Simulation summary

ordinary Al–O bond near the interface between the Al2O3 film and the Ge(001) surface, 0.9 Å into the amorphous Al2O3 from interface 1, the upper (001) face of Ge against Al2O3, total charge 0, reaction: Al-O + HF → Al-F + H-O; r²SCAN + harmonic transition-state theory (remark: one path at one site in one model; a route with other bond changes is lower; only H's modes are counted, with one too many at the saddle; no tunnelling; not checked against measurements); kinetic isotope effect on the forward rate, hydrogen over deuterium (at 125 °C): 1.7; kinetic isotope effect on the forward rate, hydrogen over deuterium (at 400 °C): 1.4
amorphous ternary oxide containing indium and zinc in a mole ratio of 1 to 5, O atom (bonded to 2 In and 2 Zn; 3.29 Å from the defect) at an O vacancy holding one H (charge +1; as H on metal; the missing O was bonded to 2 In and 2 Zn; nearest metals Zn at 1.9 Å, In at 2.2 Å, In at 2.4 Å, Zn at 2.7 Å and Zn at 3.6 Å); DFT-r2SCAN (remark: such values missed their lab check; a learned potential made the glass); quadrupole coupling C_Q of ¹⁷O: 4.24 MHz; field-gradient asymmetry η: 0.62
amorphous ternary oxide containing indium and gallium in a mole ratio of 1 to 1, O atom (bonded to 1 In and 2 Ga; 2.74 Å from the defect) at an O vacancy holding one H (charge -1; as H on metal; the missing O was bonded to 2 In and 2 Ga; nearest metals Ga at 2.3 Å, In at 2.3 Å, Ga at 2.5 Å, In at 2.7 Å and Ga at 2.8 Å); DFT-r2SCAN (remark: such values missed their lab check; a learned potential made the glass; it may ionize in a larger cell; metals trap two of the electrons, and in HSE06 such forms are almost never as stable as charge +1); quadrupole coupling C_Q of ¹⁷O: 6.40 MHz; field-gradient asymmetry η: 0.17
wurtzite GaN (P63mc), B on Ga's site next to Li on Ga's site, charge -1, spin 1/2, about C1 symmetry, nucleus: Ga with 4 N at 1.94 to 2.00 Å, 3.27 Å from the atom with the most spin; PBEsol on HSE06 geometries; net spin on the atom (in its Voronoi cell): -0.001 electrons